GeOS (space group Cmc21)
functional: HSE06
computed least direct gap: 4.22 eV

vanadium beryllium carbide VBe4C3 (space group P63/mmc)
functional: r²SCAN
remark: the magnetic order is undecided
net moment: 0.10 μB/atom

potassium yttrium telluride KYTe2 (space group R-3m)
functional: r²SCAN+rVV10
mean electron mass: 0.50 m_e

molybdenum boride MoB3 (space group R-3m)
functional: r²SCAN with the coupling to phonons
Sommerfeld coefficient γ in r2SCAN: 3.57 mJ/(mol K²)